DFT results

Compound  Space group  Case  Method  Remark  Defect formation energy [eV]
Zn8PdZr3  Cm, No. 8  neutral zinc vacancy (site 1 of 4), 36 atoms per supercell, pure elements as reference  PET-OMAD-S (machine-learned potential)  -  0.9
VSi2  I4/mmm, No. 139  neutral interstitial hydrogen, supercell of 27 atoms, under vanadium-rich conditions  PBEsol  -  0.2
V2Se3  -  neutral Se vacancy (site 3 of 3) in a sheet, 30-atom cell, V-rich  MACE-MPA-0 (machine-learned potential)  doubtful  0.4
Cd5S4Se  R-3m  neutral Se-on-Cd antisite (site 3 of 3), 30-atom cell, from the pure elements  PBEsol  -  1.7
TbNi4Au  F-43m  neutral Ni-on-Au antisite, 24-atom cell, from the pure elements  PBEsol  -  1.1
V4TaZr  F-43m, No. 216  neutral vanadium-on-tantalum antisite defect, 24 atoms per supercell, pure elements as reference  r2SCAN-L  doubtful: it includes the strain energy of another functional's geometry  0.8
AlGa5N3P3  Cm, No. 8  neutral gallium vacancy (next to 3 N and 1 P), 36 atoms per supercell, pure elements as reference  PET-OMAD-S (machine-learned potential)  -  4.1
AlGaCu4TiSc  P4/mmm, No. 123  neutral gallium-on-aluminum antisite defect, 32 atoms per supercell, pure elements as reference  LDA  doubtful: it includes the strain energy of another functional's geometry  0.2
NiCo3  P6_3/mmc, No. 194  neutral cobalt vacancy, supercell of 24 atoms, under cobalt-rich conditions  r2SCAN  -  2.1
Cs2GeI4  I4/mmm, No. 139  neutral iodine-on-germanium antisite defect, 35 atoms per supercell, pure elements as reference  PBEsol  -  2.0
Rh3Ca2As  R-3m, No. 166  neutral arsenic-on-rhodium antisite defect, 24 atoms per supercell, pure elements as reference  PBEsol  -  -0.1
SnGePbSi5  Cm, No. 8  neutral tin vacancy, 32 atoms per supercell, pure elements as reference  r2SCAN  -  1.8
B8N3P4As  Pmm2, No. 25  neutral boron-on-arsenic antisite defect, 64 atoms per supercell, pure elements as reference  PBEsol  -  -0.1
H2HgNCl  Pmma, No. 51  neutral hydrogen self-interstitial, 40 atoms per supercell, pure elements as reference  rVV10  -  0.5
Nb5Ge3  P6_3/mcm, No. 193  neutral germanium self-interstitial, supercell of 32 atoms, under germanium-rich conditions  PBEsol  -  -1.0
CoScCs2Br6  P-3m1, No. 164  neutral cesium vacancy, 30 atoms per supercell, pure elements as reference  PBEsol  -  2.7
NbZrHf2S8  Pm, No. 6  neutral sulfur vacancy (site 5 of 8), 24 atoms per supercell, pure elements as reference  rVV10  -  3.6
Zr2Br5Cl  Amm2  neutral Zr interstitial, 32-atom cell, from the pure elements  r2SCAN-L  doubtful: it includes the strain energy of another functional's geometry  2.0
Ag3Au2Y3  P31m, No. 157  neutral interstitial carbon, 24 atoms per supercell, pure elements as reference  PBEsol  -  1.7
CdBa2TeO6  R-3, No. 148  neutral oxygen vacancy, 30 atoms per supercell, pure elements as reference  PBEsol  -  2.9
PrBi2O4I  P4/mmm  neutral O vacancy, 32-atom cell, from the pure elements  PBEsol  -  3.9
In3Ir2Sc3  P-62m, No. 189  neutral scandium vacancy, 24 atoms per supercell, pure elements as reference  MS-PBEl  doubtful: it includes the strain energy of another functional's geometry  4.0
HfTiZn2  Fm-3m  neutral Hf vacancy, 32-atom cell, from the pure elements  r2SCAN+SOC  -  1.8
YHSe2  -  neutral selenium vacancy (3-fold site) in a sheet, 32 atoms per supercell, pure elements as reference  r2SCAN  -  1.5